Computed values

Calculations on an In atom (bonded to 6 O; 3.56 Å from the defect) at an O vacancy (charge 0; the missing O was bonded to 2 In and 1 Ga; nearest metals Ga at 1.1 Å, In at 2.0 Å, In at 3.0 Å, Zn at 3.2 Å and In at 3.6 Å) in amorphous InGaZnO4 (cooled at 270 K/ps) with HSE06 on r2SCAN geometries (remark: such values missed their lab check, which had only other elements; a learned potential made the glass; includes a lasting rearrangement of the glass) yield a quadrupole coupling C_Q of ¹¹⁵In of -133 MHz. With optB88-vdW//rev-vdW-DF2, we obtain for BF3 adsorbed on Rh(211) (remark: the same calculation in rev-vdW-DF2 missed its lab check) an adsorption energy (negative if bound) of -0.33 eV and a formation energy (against HF(g), BH3(g) and H2(g)) of -4.56 eV. Calculations on gallium substituting for silicon in zinc-blende Ge₀.₅Si₀.₅ (F-43m) (best-case growth conditions for incorporation, μ_Ga = 0 eV and μ_Si = 0 eV with the elemental standard states as zero) with r2SCAN with HSE06 band edges + a hydrogenic model with r2SCAN's band mass (remark: not checked against measurements) yield a formation energy with Fermi level at valence band top (charge 0) of 0.53 eV. Calculations on substitutional Al_Hf defect at the (010) 180° domain wall of Pca2_1 Hf₀.₅Zr₀.₅O₂ (sign change of the tetragonal order parameter at a locally Pbca wall, polar sheets in register, layer-by-layer cation order along c, charge -1 defect at (x, y, z) = (0, 0, 0) of the nonpolar parent cell, one every 53 Å² of wall, O crosses the metal plane during wall migration) with r2SCAN+rVV10 (remark: not checked against measurements; uncorrected for its images' field, which can attract the wall) yield a barrier for the wall to step through the defect (easier direction) of 0.600 eV, a barrier for the wall to step through the defect (harder direction) of 0.840 eV, a highest overall climb for the wall to pass the defect (easier direction) of 0.987 eV and a highest overall climb for the wall to pass the defect (harder direction) of 0.995 eV. Calculations on decomposition of adsorbed CH₃C(CH)NCCHN to adsorbed CH₃C(CH)NC and adsorbed HCN on Co/Si-terminated CoSi(100) with harmonic transition-state theory on rev-vdW-DF2 (remark: this method missed its lab check on barriers) yield a log10 of the forward rate constant in s⁻¹ (200 °C) of 1.9, a log10 of the forward rate constant in s⁻¹ (300 °C) of 4.0, a log10 of the forward rate constant in s⁻¹ (400 °C) of 5.5 and a log10 of the backward rate constant in s⁻¹ (300 °C, per site at unit coverages) of 4.7. With RPBE//r2SCAN+rVV10, we obtain for the etch step XeF2(g) → F (on 3 Ti) + XeF (on 3 Ti) (XeF2 breaking its Xe-F bond) on bare Ti(0001) (1.19 nm² cell) (remark: not checked against measurements; its electronic state is in doubt; r2SCAN+rVV10's magnetism here may be an artefact) a reaction energy (from the separated reactants to the product) of -4.58 eV. Calculations on phosphorus substituting for aluminum in alpha-alumina with DFT (r2SCAN) yield a distance from the P atom to its nearest neighbour, O (charge +2) of 1.69 Å, a displacement of the P atom from the lattice site (charge +2) of 0.09 Å, a distance from the P atom to its nearest neighbour, O (charge 0) of 1.72 Å, a displacement of the P atom from the lattice site (charge 0) of 0.26 Å, a distance from the P atom to its nearest neighbour, O (charge -1) of 1.89 Å and a displacement of the P atom from the lattice site (charge -1) of 0.61 Å. With ωB97X-D3(BJ), we obtain for gaseous Rh(CO)(NO)⁻ (doublet, anion of: carbonyl(nitrosyl)rhodium) a Rh-C distance of 1.815 Å, a Rh-N distance of 1.844 Å and a C-Rh-N angle of 132 degrees. Calculations on the gas-phase reaction Ag(hfac)(thf) → Ag(hfac) + THF (hfac: hexafluoroacetylacetonato, thf: tetrahydrofuran) with a collision-limit estimate on r2SCAN-D4//PBE0-D3(BJ) (remark: not checked against measurements) yield a log10 of an upper bound on the high-pressure rate constant in s⁻¹ (200 °C) of 8.9, a log10 of an upper bound on the high-pressure rate constant in s⁻¹ (300 °C) of 10.7 and a log10 of an upper bound on the high-pressure rate constant in s⁻¹ (400 °C) of 11.9. With rev-vdW-DF2, we obtain for the band of the Si-O stretch of OH bonded to Si (mixed with the motion of the slab's own bonds; the higher in wavenumber of 2 such; one mode per cell) at the reacting site before the step O-H* + O-HfCl3* → (O)2HfCl2* + HCl (earlier: HfCl4 binds at O-H and loses Cl as HCl) on amorphous SiO₂ slab bearing 4.1 OH per square nanometer of surface (simulation cell of 1.5 nm²) (remark: such values missed their lab check in r2SCAN+rVV10; one small patch, and a learned potential made the glass) a harmonic wavenumber of 1030 cm-1. With PBE0-D3(BJ), we obtain for the gas-phase reaction WCl5(NEt2) → WCl5 + NEt2 a W-N distance to the leaving ligand in the reactant of 1.928 Å, a total Wiberg-Mayer bond order to the leaving ligand of 1.15, a relaxed force constant of the bond that breaks of 378 N/m, a Bader charge on the leaving ligand in the reactant of -0.14 e and an electronic dissociation energy to unrelaxed fragments of 346 kJ/mol. With LAK on r2SCAN geometries, we obtain for an O atom (bonded to 4 Zn; 2.87 Å from the defect) at an O vacancy (charge 0; the missing O was bonded to 4 Zn; nearest metals Zn at 1.6 Å, Zn at 1.7 Å, Zn at 1.8 Å, Zn at 1.9 Å and Zn at 2.7 Å) in amorphous multicomponent oxide with In, Ga and Zn cations in a mole ratio of 1:3:6 (remark: such values missed their lab check; a learned potential made the glass) a quadrupole coupling C_Q of ¹⁷O of 2.99 MHz. Calculations on a Ga atom (bonded to 4 O; 3.21 Å from the defect) at interstitial H (charge -1; as a hydroxyl; nearest metals Ga at 2.5 Å, In at 2.5 Å, Ga at 2.6 Å, Ga at 3.0 Å and Ga at 3.0 Å) in amorphous multicomponent oxide with In, Ga and Zn cations in a mole ratio of 2:3:1 with LAK on r2SCAN geometries (remark: such values missed their lab check; a learned potential made the glass; it may ionize in a larger cell; metals trap two of the electrons, and in HSE06 such forms are almost never as stable as charge +1) yield a quadrupole coupling C_Q of ⁷¹Ga of 10.1 MHz. Calculations on gaseous P(CF3)3 (name: tris(trifluoromethyl)phosphine) with r2SCAN-D4//ωB97X-D3(BJ) (remark: this method's mean absolute error is over its lab check's limit) yield a vertical ionization energy of 11.11 eV. With ωB97X-D3(BJ), we obtain for gaseous GaMe(PH3)⁺ (doublet, cation of: methyl(phosphine)gallium) a Ga-C distance of 1.974 Å, a Ga-P distance of 2.538 Å and a C-Ga-P angle of 112 degrees. Calculations on monoclinic (P21/c) HfO2 with Sn on 6.25% of the cation sites and uncompensated vacancies on 1.56% of the O sites (stress-free, one quasi-random Hf30Sn2O63 cell) with hybrid DFT (HSE06) (remark: not checked against measurements) yield a calculated band gap (counting any defect levels) of 3.64 eV.